{"compound": "gaseous ZrCl3(O2CH)", "system": "name: trichloro(formato)zirconium", "method": "ωB97X-D3(BJ)", "Cl-Zr-O bond angle (min.) [deg]": 89, "largest angle subtended at Zr by Cl and O [deg]": 148, "θ(O–Zr–O) [deg]": 59}